DFT results

DFT (r2SCAN) predicts that Sr3Th2NpN6 (space group C2/m) has an energy of formation of -1.5 eV per atom.